Computed values

At the r2SCAN with semicore states level, a Zn atom (bonded to 4 O at 1.92 to 2.10 Å) in underdense amorphous InGaZnO$_4$ of density 4.75 g/cm³ (sample 3, generated by quenching, no defect introduced) (remark: such values missed their lab check; a learned potential made the glass) shows a quadrupole coupling C_Q of ⁶⁷Zn of 21.8 MHz.